Simulation summary

Compound & Symmetry & Case & Functional & Remark & Ballistic conductance per width (Fermi level shifted by -0.2 eV) [G₀/nm] & Ballistic conductance per width (Fermi level shifted by -0.1 eV) [G₀/nm] & Ballistic conductance per width (Fermi level shifted by +0.1 eV) [G₀/nm] & Ballistic conductance per width (Fermi level shifted by +0.2 eV) [G₀/nm] \\
\hline
Al3Zr & I4/mmm & free-standing 0.44 nm thick (101) film, D023 structure, 9 atomic layers, both faces Al-terminated and cut 0.49 Å above the next Al layer, 300 K, current along [010] & RPBE on rescaled r2SCAN geometries & not checked against measurements; the relaxation wasn't fully converged; functionals differ widely on its moments & 3.42 & 3.10 & 3.79 & 4.40 \\